Within PW91, SrAl₂SnO₆ (space group R32) (remark: doubtful) is found to have a directionally averaged hole effective mass (harmonic mean) of 2.307 m0. GeSi5N8 (space group Pm) (+1.6% uniaxial strain along [100]) was studied in DFT (PBE), where its E(ε) − E(0) equals 2.362 meV/atom and its uniaxial stress σ (positive in tension) equals 4.498 GPa.